According to r2SCAN-D4//ωB97X-D3(BJ), gaseous Ni(EtCp)⁺ (triplet, cation of: (ethylcyclopentadienyl)nickel) (remark: the singlet is spin-contaminated, so the true gap is probably about twice this; a ground state's spin is unsure) has an electronic energy of the singlet relative to the triplet of 0.30 eV.
At the harmonic transition-state theory on optB88-vdW//rev-vdW-DF2 level, the reaction MoO2(NH3)Br* → MoO2(NH3)* + Br* on Mo/N-terminated β-Mo2N(001) (remark: the same calculation in rev-vdW-DF2 missed its lab check on barriers; the barrier may be too low, as DFT didn't follow the whole path) shows a log10 of the forward rate constant in s⁻¹ (200 °C) of 9.3, a log10 of the forward rate constant in s⁻¹ (300 °C) of 9.8, a log10 of the forward rate constant in s⁻¹ (400 °C) of 10.2 and a log10 of the backward rate constant in s⁻¹ (300 °C, per site at unit coverages) of 4.6.
At the LAK ΔSCF on r2SCAN geometries level, the O atom (of those within 4 Å) whose 1s level changes most at an O vacancy (charge +2) in amorphous InGaZnO_x (In/Ga/Zn molar ratio 2/1/1) (remark: not checked against measurements; a learned potential made the glass; without the cell's charged background, about 0.2 eV higher per unit of positive charge; some sites aren't minima in HSE06; some sites include a lasting rearrangement of the glass) shows a core-level O 1s binding-energy shift (relative to its element's mean in the defect-free film, mean over the 5 sites where it's bonded to 1 In, 1 Ga and 1 Zn) of 0.33 eV.
At the r2SCAN+rVV10//rev-vdW-DF2 level, C2(ads) on Si-terminated MoSi2(112), tetragonal phase (remark: the same calculation in rev-vdW-DF2 missed its lab check) shows a formation energy (against CH4(g) and H2(g)) of 4.45 eV.
At the DFT-r2SCAN level, F on O's site next to Mg on Zn's site in InGaZnO4 (P2/m) (Ga and Zn ordered in rows, charge +1, on the O site with 1 Zn at 1.98 Å and 3 In at 2.15 to 2.17 Å) (remark: such values missed their lab check) shows an initial-state O 1s binding-energy shift from the perfect crystal (one atom 2.2 Å from the defect's centre) of 0.05 eV, an initial-state O 1s binding-energy shift from the perfect crystal (mean over 2 atoms 2.3 Å from the defect's centre) of -0.01 eV, an initial-state O 1s binding-energy shift from the perfect crystal (one atom 3.1 Å from the defect's centre) of 0.41 eV, an initial-state O 1s binding-energy shift from the perfect crystal (mean over 2 atoms 3.5 Å from the defect's centre) of 0.35 eV, an initial-state O 1s binding-energy shift from the perfect crystal (one atom 3.6 Å from the defect's centre) of 0.62 eV and an initial-state O 1s binding-energy shift from the perfect crystal (mean over 2 atoms 3.7 Å from the defect's centre) of 0.56 eV.
At the DFT-r2SCAN level, interstitial Fe in GeSi3 (P-4m2) (an ordered alloy) shows a distance from the Fe atom to its nearest neighbour, Si (charge +1) of 2.43 Å and a distance from the Fe atom to its nearest neighbour, Si (charge 0) of 2.36 Å.
At the ωB97M-V/SMD//B3LYP-D4 level, the aqueous cleavage of the Si-O bond of Si(OSiH3)2(CH3)-OSiH3 (a cluster model of a low-k organosilicate) by acid hydrolysis with H3O⁺ (3 further explicit waters, etchant at 1 mol/L, associative path) (remark: this method missed its lab check; probably too high, as the hydronium must stay beside the bond) shows a gas-phase electronic part of the Gibbs energy barrier at 25 °C of -5.3 kJ/mol, a continuum solvation part of the Gibbs energy barrier at 25 °C of 35.2 kJ/mol, a zero-point part of the Gibbs energy barrier at 25 °C of 4.8 kJ/mol, a thermal enthalpy part of the Gibbs energy barrier at 25 °C of -3.7 kJ/mol and an entropic (-TΔS) part of the Gibbs energy barrier at 25 °C of 65.2 kJ/mol.
According to optB88-vdW//r2SCAN+rVV10, the reaction N-H* + HfCp2Me2 → N-Hf(C5H5)2Me* + CH4 (HfCp2Me2 = bis(cyclopentadienyl)dimethylhafnium) on AlN(0001) with 3/4 ML NH2 and 1/4 ML NH3 on the top-layer Al atoms (1.00 nm² of surface per supercell) (remark: r2SCAN+rVV10 missed its lab check on barriers; a higher saddle may lie on the way; an approximate top, which may be no true saddle; the polar slab has an unscreened field; the saddle may be that of another motion) has an activation barrier (from the adsorbed state) of 2.31 eV and a transition-state energy (relative to the separated reactants) of 1.49 eV.
At the ωB97M-V//r2SCAN+rVV10 level, PH3 on clean β-Si3N4(0001) (coverage 0.67 per nm², reacted: split into PH2 (on Si) and H (on N), 1 P-H bond opened) (remark: not checked against measurements; the surface is metastable, as it has a lower form; other products may be lower) shows a reactive adsorption energy from the gas (negative if exothermic) of -2.12 eV.
According to r2SCAN+rVV10, the reaction Al-O + H2O → Al-OH + H-O of one molecule with one Al-O bond in a-HfAl2O5 (at one 1.71 Å bond picked for a low transition state, with the attacked Al bonded to 4 O, and the leaving O to 2 Al and 1 Hf at angles of 123° and 128° to the bond, with the molecule beside it, before it reacts) (remark: a learned potential made the glass; other bonds change too) has a Bader charge of the attacked Al of 2.49 e, a Bader charge of the leaving O of -1.58 e, a Bader charge of the molecule's O of -1.43 e and a Bader charge of the transferred H of 0.66 e.
At the DFT-r2SCAN level, Al on In's site next to interstitial H in bixbyite In2O3 (Ia-3) (charge +1, C1 symmetry, local vibrational mode: the 4th highest of 4, in a phonon gap) shows a share of the mode's kinetic energy (on the defect's Al) of 0.18, a share of the mode's kinetic energy (on an O 1.90 Å from the defect's Al) of 0.14, a share of the mode's kinetic energy (on an O 1.99 Å from the defect's Al, the highest in share of 3 such) of 0.08, a share of the mode's kinetic energy (on an O 1.95 Å from the defect's Al) of 0.06, a share of the mode's kinetic energy (on a nearby O) of 0.05 and a share of the mode's kinetic energy (on an O 1.99 Å from the defect's Al, the 2nd highest in share of 3 such) of 0.04.
According to RPBE//r2SCAN+rVV10, Cl adsorbed on clean Cu(111), coverage 13.7 nm⁻² (periodic surface cell, 0.66 nm² in area) (remark: a rebuilt layer, which a real surface needn't reach; r2SCAN+rVV10 missed its lab check on level shifts) has a work function of 5.84 eV and a change in work function from the unmodified surface of 1.18 eV.